{"compound": "single adatom of Ru on Cu(111) with one quarter of its top-layer sites taken by Ni", "method": "r2SCAN+rVV10", "remark": "this method missed its lab check on metal adatoms; the added element's arrangement is assumed", "E_ads (vs. isolated atom, negative = bound) [eV]": -3.939}
{"compound": "atomic chlorine on the aluminum/nickel-terminated NiAl(110) surface precovered with oxygen at 10.7 atoms/nm²", "system": "0.94 nm² cell", "method": "rev-vdW-DF2", "remark": "the surface itself rearranges", "shortest Cl–Ni bond length between adsorbate and surface [angstrom]": 2.40, "shortest Cl–Al bond length between adsorbate and surface [angstrom]": 2.55}